DFT results

## MnCoSn<sub>4</sub> (space group No. 97)
r2SCAN results
heat of formation: 0.06 eV atom⁻¹

## Zr4Ru (space group I4/m)
r2SCAN results
heat of formation: -0.27 eV atom⁻¹

## La11Pd4Ge6 (space group C2/m)
r2SCAN results
heat of formation: -0.90 eV atom⁻¹

## SrIrF<sub>6</sub>·2H<sub>2</sub>O (space group No. 14)
r2SCAN results
heat of formation: -1.99 eV atom⁻¹

## CrMnFe<sub>2</sub> (space group No. 99)
r2SCAN results
heat of formation: 0.08 eV atom⁻¹

## CrAu<sub>4</sub>Zn<sub>3</sub> (space group No. 166)
r2SCAN results
heat of formation: -0.18 eV atom⁻¹

## Cu<sub>2</sub>Ag<sub>3</sub>Zn<sub>7</sub> (space group No. 10)
r2SCAN results
heat of formation: 0.01 eV atom⁻¹

## MoO2Cl2·H2O (space group Pmn21)
r2SCAN+rVV10 results
heat of formation: -1.45 eV atom⁻¹
observed: MoO2Cl2(H2O) (phase not stated): formation enthalpy -1028.8 kJ/mol

## KH2AsO4 (space group I-42d)
r2SCAN results
heat of formation: -1.46 eV atom⁻¹
observed: formation enthalpy -271.5 kcal/mol (298 K)

## La<sub>3</sub>Ni<sub>2</sub>Si<sub>4</sub> (space group No. 12)
r2SCAN results
heat of formation: -0.82 eV atom⁻¹

## CrRhTiO<sub>6</sub> (space group No. 102)
r2SCAN+U results
heat of formation: -2.09 eV atom⁻¹

## Y10NiCd3 (space group P63/mmc)
r2SCAN results
heat of formation: -0.26 eV atom⁻¹

## Sc<sub>5</sub>In<sub>2</sub>Bi (space group No. 140)
r2SCAN results
heat of formation: -0.51 eV atom⁻¹

## CuInGa (space group No. 131)
r2SCAN results
heat of formation: -0.04 eV atom⁻¹

## EuCuScS<sub>3</sub> (space group No. 11)
r2SCAN results
heat of formation: -1.84 eV atom⁻¹

## Hf<sub>2</sub>Pt<sub>3</sub>Cu (space group No. 99)
r2SCAN results
heat of formation: -1.00 eV atom⁻¹